Crystal; Space group; Case; Theory; Remark; Result
NH(ads) + O(ads) → OH(ads) + N(ads) on Si-terminated Mo5Si3(110); -; -; RPBE//rev-vdW-DF2; not checked against measurements; reaction energy E_rxn, non-interacting separate adsorbates 0.81 eV
dissociation of adsorbed CF3C(O)2CHC(O)CF2O into adsorbed CF2C(O)CHC(CF3)(O)O and O on Cu(111); -; -; rev-vdW-DF2; not checked against measurements; reaction energy E_rxn, non-interacting separate adsorbates 1.17 eV
GaN(10-10), with one NH2 on each top Ga and one H on each top N; -; band of the N-H stretch of weakly hydrogen-bonded NH bonded to three Ga (6 modes per cell), 1.0 nm² cell; DFT (PBEsol); "not checked against measurements; rough, from few k-points"; in-plane infrared intensity Ix + Iy per cell 1500 km/mol
the reaction N2* → 2 N* on Si-terminated IrSi(011) (axes b < a < c); -; -; harmonic transition-state theory on rev-vdW-DF2; "this method missed its lab check on barriers; a much lower path may exist"; "log10 of the forward rate coefficient in s⁻¹ at 200 °C -22.0; log10 of the forward rate coefficient in s⁻¹ at 300 °C -16.5; log10 of the forward rate coefficient in s⁻¹ at 400 °C -12.7; log10(k_rev/s⁻¹) at 300 °C, per site at unit coverages 0.7; log10 of the reactive uptake coefficient per gas-surface collision at T = 300 °C -28.8"
isolated neutral F–Br atom pair; -; lowest state found, V(r)/(Z_1Z_2e²/4πε_0r); scalar-relativistic r2SCAN; not checked against measurements; "screening function of the repulsive pair potential at 1 Å 0.00897; screening function of the repulsive pair potential at 1.1 Å 0.00529; screening function of the repulsive pair potential at 1.2 Å 0.00286; screening function of the repulsive pair potential at 1.3 Å 0.00127; screening function of the repulsive pair potential at 1.4 Å 0.000243; screening function of the repulsive pair potential at 1.5 Å -0.000407"
aqueous conversion of [ReO3Cl(OH)(H2O)]⁻ (distorted octahedral, singlet) to [ReO3Cl(OH)]⁻ (trigonal bipyramidal, singlet); -; mass-balanced with liquid-phase water; r2SCAN-D4/SMD//B3LYP-D4 with no outer waters; not checked against measurements; ΔG⦵ at 25 °C -14.4 kJ mol⁻¹
CsCl-type NiAl Σ3 (112)[1-10] symmetric tilt boundary with Co replacing Al; -; solute concentration per unit boundary area: 1.24 nm⁻²; DFT (PBEsol); -; local magnetic moment on the Co solute 1.23 Bohr magnetons
amorphous HfO2 with 6.7 OH groups/nm²; -; C atom (bonded to 3 H and C) of intact adsorbed EtCOOH, θ = 0.84 nm⁻²; HSE06 ΔSCF on r2SCAN+rVV10 geometries; "its lab check passed, but had no case like this; one small patch, and a learned potential made the glass"; C 1s core-electron binding energy (CEBE) from the adsorbate-free substrate's vacuum level on a scale anchored to one measured line 290.23 eV
Li2AuGe; F-43m, #216; at the r2SCAN equilibrium geometry; HSE06 + Boltzmann transport with a constant mean free path; the same calculation in r2SCAN missed its lab check; "nH(295 K) from the magnitude of the mean Hall coefficient 3.11 ×10²² cm⁻³; Hall mobility μH at 295 K per nanometer of mean free path 1.83 cm2/V·s"
CH3I adsorbed on Co/Si-terminated CoSi(100); -; -; optB88-vdW//rev-vdW-DF2; the same calculation in rev-vdW-DF2 missed its lab check; "adsorption energy E_ads (negative = bound) -1.05 eV; formation energy referenced to gas-phase CH4, HI and H2 -0.42 eV"
α-cristobalite SiO2(101) with 4.9 single silanols per nm²; -; band of the O-H stretch of weakly hydrogen-bonded OH bonded to Si (2 modes per cell) at the reacting site after the step O-H* + SiPh(OMe)3 → O-SiPh(OMe)2* + MeOH, 1.6 nm² cell; r2SCAN+rVV10; the product may have lower forms; "mean bond length ⟨r⟩ of the stretching bonds 0.966 Å; interatomic force constant along the bond axis, from the Cartesian Hessian 48.1 eV/Å²; H···O H-bond distance 2.44 Å"
reaction [Ni(H3SiO4)(H2O)5]⁺(aq) ⇌ [Ni(H3SiO4)(OH)(H2O)4](aq) + H⁺(aq); -; ligand, in any protonation state: silicate; ωB97M-V/SMD//B3LYP-D4 with no outer waters and a literature proton hydration energy; "this method missed its lab check; the method's mean absolute error on like measurements is 4.1 log units"; "negative base-10 logarithm of the acid dissociation constant at 25 °C 9.2; standard molar Gibbs energy of reaction at 25 °C 52.4 kJ mol⁻¹"
P21/c monoclinic phase of ZrO2 with Ba dopants at 3.12% of cation sites and charge-neutralizing O vacancies at 1.56% of sites; -; +1% biaxial strain relative to the polar phase's (001) plane, lowest-energy orientation for this phase, one Zr31BaO63 SQS cell; DFT-LDA; not checked against measurements; "average clamped static dielectric constant 20.4; static permittivity normal to the film at fixed strain, with its long axis along the film's normal and its twofold axis in the film's plane 16.9; direction-averaged optical permittivity 5.30; smallest principal value of εr^S (static) 16.6; middle principal static relative permittivity at fixed strain 22.1; largest principal static dielectric constant at fixed strain 22.5"
anatase TiO2 supercell of 8 formula units with 2 La and 1 W substituting for Ti; -; space group P1, lowest-energy configuration sampled, fully relaxed at zero pressure, a ≤ b in the parent anatase frame, single domain, strain held fixed, 0 K; DFT-LDA; "the same calculation in r2SCAN+rVV10 missed its lab check; the anatase cell is probably only metastable; the anatase cell is partly reconstructed"; "mean zero-frequency dielectric permittivity ε(0) 28.4; static εr (E ∥ a) 39.7; εb(0) 29.2; static permittivity εc 16.2"
Si dangling bond with two Si and one O back bonds near the interface of Si(001) with a HfO2/SiO2 stack; -; 0.6 Å below the upper SiO2/Si(001) interface (interface 1), in the Si; r2SCAN meta-GGA; "one site in one model; the same calculation in HSE06 failed its lab check"; effective correlation energy U for defect charge q = 0 0.96 eV
β-Si3N4; P63/m; C on Si's site next to O on N's site, charge -1, on the N site with 3 Si at 1.73 to 1.74 Å, atom: Si with 1 O at 1.63 Å and 3 N at 1.72 to 1.73 Å, 1.6 Å from the defect; r2SCAN ΔSCF; "such values missed their lab check; the frozen core may make Si's shifts 10 to 20% too large"; "Si 2p XPS chemical shift relative to the defect-free host -0.21 eV; initial-state contribution to the Si 2p core-level shift relative to the perfect crystal -0.35 eV; final-state contribution to the Si 2p core-level shift relative to the perfect crystal 0.14 eV"
one Zr atom on free-standing pristine monolayer 1T-SnS2; -; at the transition state for passing through; r2SCAN+rVV10; -; "atom-to-midplane distance of the sheet 1.15 Å; electrons lost by Zr according to Bader charge analysis 1.89 e; site-projected moment of Zr (Hirshfeld scheme) 0.00 Bohr magnetons; total spin moment M_tot 0 Bohr magnetons; d_min(Zr–S) 2.43 Å; d_min(Zr–Sn) 2.82 Å"
zinc-blende indium(III) arsenide; -; substitutional beryllium impurity at the indium site (Be_{In}), in the q = -1 charge state; r2SCAN meta-GGA; the host's gap nearly or wholly closes in this functional; isotropic on-site force constant of Be 5.3 eV/Å²
PdCu4; P4_2/m, #84; at the r2SCAN equilibrium geometry; DFT (PBEsol); -; vF (Fermi-surface average) 7.61 ×10⁵ m/s
O vacancy next to 2 substitutional N on 2 neighboring O sites, near the interface of amorphous HfO2 on amorphous In3GaZn2O8; -; in the amorphous HfO2, 0.1 Å away from interface 1; r2SCAN meta-GGA; "one site in one model; shallow levels aren't counted; the defect moves or rebonds away from this site; includes a wider rearrangement of the stack"; "lowest-formation-energy charge state with the Fermi level at the valence band edge of amorphous In3GaZn2O8 4 e; q at EF = E_CBM of amorphous In3GaZn2O8 0.00 e"
tetragonal P42/nmc phase of HfO2 with La (6.25% of cation sites) and Y (6.25% of cation sites), charge-balanced by vacancies on 3.12% of the O sublattice; -; relaxed lattice parameters and positions (zero stress), one Hf28La2Y2O62 SQS, no configurational averaging; r2SCAN+rVV10; "not checked against measurements; the tetragonal cell is distorted, and is tetragonal only on average"; direction-averaged optical permittivity 4.67
CC(O)CHCO/Co(0001) adsorption system; -; -; rev-vdW-DF2; -; "net atoms-in-molecules (AIM) charge of the adsorbate -1.44 e; change in work function due to adsorption of one adsorbate per 0.85 nm² 0.11 eV; upper end of the adsorbate's harmonic vibrational spectrum 3073 1/cm"
4H-SiC(000-1) with bilayer-height steps and H termination away from the reaction site; -; "reaction C2H2(g) → C2H2* (addition to dangling bonds; one C atom bonds to the bare site) at a bare Si atom at a step's edge, co-adsorbed H on an adjacent Si, slab supercell with 2.62 nm² surface area per side"; transition-state theory on RPBE//r2SCAN+rVV10; "r2SCAN+rVV10 missed its lab check on barriers; a lower path may exist"; "decadic logarithm of the rate per available site in 1/s, from the gas phase over the barrier, at 1 Torr and 1100 °C 3.1; decadic logarithm of the rate per available site in 1/s, from the gas phase over the barrier, at 1 Torr and 1350 °C 3.3; decadic logarithm of the rate per available site in 1/s, from the gas phase over the barrier, at 1 Torr and 1600 °C 3.5"
gas-phase dissociation SiMe2(OH) → SiMe(OH) + CH3; -; -; CCSD(T)//ωB97X-D3(BJ); not checked against measurements; bond dissociation energy (BDE) at 0 K 2.17 eV